When I loss from SiH₂I₂* to give SiH₂I* and I* on the Si-terminated (111) facet of CoSi₂ already carrying 5.4 Co adatoms per nm² (cell cross-section 1.12 nm^2) is calculated with harmonic transition-state theory on optB88-vdW//rev-vdW-DF2 (remark: the same calculation in rev-vdW-DF2 missed its lab check on clean surfaces' barriers; the saddle has no imaginary mode on a rigid slab; the barrier may be too low, as DFT didn't follow the whole path; an earlier saddle may be higher), the log10 of the backward rate constant in s⁻¹ (300 °C, per site at unit coverages) is 1.3 and the log10 of the reaction probability per collision from the gas (300 °C) is 0.0. We ran harmonic transition-state theory on RPBE//rev-vdW-DF2 on the loss of one H atom from adsorbed CH₃CH₂I to the Ru(0001) surface, leaving CH₂CH₂I* and H*, at a PF₃ precoverage of 2.9 per nm² (cell cross-section 1.02 nm^2) (remark: an adsorbed state may be short-lived) and found that its log10 of the backward rate constant in s⁻¹ (300 °C, per site at unit coverages) is 6.7. When the reaction Ni(dmap)* → Ni* + dmap* on Ni/Si-terminated NiSi(111) precovered with 10.4 O per nm² (1.16 nm² cell, dmap: 1-dimethylamino-2-propoxide) is calculated with harmonic transition-state theory on optB88-vdW//rev-vdW-DF2 (remark: the same calculation in rev-vdW-DF2 missed its lab check on clean surfaces' barriers; the surface itself rearranges; the layer rearranges into a lower form than its reference; an adsorbed atom has sunk below the surface; the layer has a lower arrangement that the search missed; the search may have missed a lower arrangement of the layer; may include a further rebuilding of the surface; only an estimate, as no saddle converged; may be too fast, as any rise to the separated fragments isn't counted), the log10 of the backward rate constant in s⁻¹ (300 °C, per site at unit coverages) is 3.0. We ran harmonic transition-state theory on rev-vdW-DF2 on the reaction Cu(dmap)2* → Cu(dmap)* + dmap* on Al-terminated θ-CuAl2(001) precovered with 10.9 O per nm² (1.83 nm² cell, dmap: 1-dimethylamino-2-propoxide) (remark: this method missed its lab check on clean surfaces' barriers; the surface itself rearranges; the layer rearranges into a lower form than its reference; the layer has a lower arrangement that the search missed; the layer rearranges into a higher form than its reference, and a lower one may exist) and found that its log10 of the backward rate constant in s⁻¹ (300 °C, per site at unit coverages) is -12.4. When Si₃H₈* → SiH₃SiH₂SiH₂* + H* on CoSi(100) (Co/Si-terminated) with 1.3 nm⁻² of preadsorbed N,N'-diisopropylacetamidinate (1.56 nm² cell, iPr-amd: N,N'-diisopropylacetamidinate) is calculated with harmonic transition-state theory on optB88-vdW//rev-vdW-DF2 (remark: the same calculation in rev-vdW-DF2 missed its lab check on clean surfaces' barriers; no saddle, as the path falls straight to the products), the log10 of the backward rate constant in s⁻¹ (300 °C, per site at unit coverages) is 11.9 and the log10 of the reaction probability per collision from the gas (300 °C, if the layer doesn't block it) is 0.0. We ran harmonic transition-state theory on RPBE//rev-vdW-DF2 on CH₃CH₂OH* → CH₂CH₂OH* + H* on Mo(110) precovered with 5.3 I/nm² (cell cross-section 1.12 nm^2) (remark: the barrier may be too high, as the path starts above the reactants' lowest state) and found that its log10 of the backward rate constant in s⁻¹ (300 °C, per site at unit coverages) is 3.7 and its log10 of the reaction probability per collision from the gas (300 °C, if the layer doesn't block it) is -20.7. We ran harmonic transition-state theory on RPBE//rev-vdW-DF2 on the reaction Rh(MeCp)(chd)* → Rh(chd)* + (MeCp)* on Rh(100) (chd: 1,3-cyclohexadiene) (remark: the path may rise further; only an estimate, as no saddle converged) and found that its log10 of the backward rate constant in s⁻¹ (300 °C, per site at unit coverages) is -5.9 and its log10 of the reaction probability per collision from the gas (300 °C) is -8.5. We ran harmonic transition-state theory on optB88-vdW//rev-vdW-DF2 on CO₂* dissociation to CO* + O* on O/Ir(211) with an initial coverage of 9.1 O atoms/nm² (cell cross-section 1.09 nm^2) (remark: the same calculation in rev-vdW-DF2 missed its lab check on clean surfaces' barriers; the layer rearranges into a higher form than its reference, and a lower one may exist; the layer has a lower arrangement that the search missed; the search may have missed a lower arrangement of the layer) and found that its log10 of the backward rate constant in s⁻¹ (300 °C, per site at unit coverages) is 4.8. We ran harmonic transition-state theory on optB88-vdW//rev-vdW-DF2 on the reaction HCl* → Cl* + H* on Ru/Si-terminated CsCl-type RuSi(110) precovered with 6.2 P per nm² (cell cross-section 0.97 nm^2) (remark: the same calculation in rev-vdW-DF2 missed its lab check on clean surfaces' barriers; the surface itself rearranges) and found that its log10 of the backward rate constant in s⁻¹ (300 °C, per site at unit coverages) is 6.2.